DFT results

At the LAK on r2SCAN geometries level, an O atom (bonded to 2 In and 2 Ga at 1.81 to 2.29 Å) in amorphous InGaZnO4 quenched at 3 K/ps (quenched sample no. 8, free of defects) (remark: such values missed their lab check; a learned potential made the glass) shows a quadrupole coupling C_Q of ¹⁷O of -1.98 MHz.
At the r²SCAN level, an O atom (bonded to 2 In and 1 Ga; 2.81 Å from the defect) at an O vacancy holding two H (charge 0; as two H on metals; the missing O was bonded to 1 In and 2 Ga; nearest metals Ga at 1.8 Å, In at 2.1 Å, Ga at 2.9 Å, Ga at 3.0 Å and Ga at 3.3 Å) in a-InGaO (In:Ga = 1:1) (remark: such values missed their lab check; a learned potential made the glass; includes a lasting rearrangement of the glass) shows a quadrupole coupling C_Q of ¹⁷O of 5.60 MHz and a field-gradient asymmetry η of 0.44.